[r2SCAN+rVV10] isolated slab with 8 metal-atom layers built from bulk ferroelectric Pca21 HfO2 in the (101) orientation, polar axis c, 1×2 cell, with 3 × (OH⁻ added on the positive face and H⁺ added on the negative face) per 73 Å² cell (remark: not checked against measurements; includes the effect of the field from its faces' net charge): excess energy per surface area (mean of both faces, relative to the crystal and free H2O at 0 K) = 1.407 J/m², energy relative to the bulk monoclinic (P21/c) phase and free H2O at 0 K = 444.2 meV per cation, energy change from the bare film (per pair of charges put on the faces, taking up H2O, negative if favorable) = -2.917 eV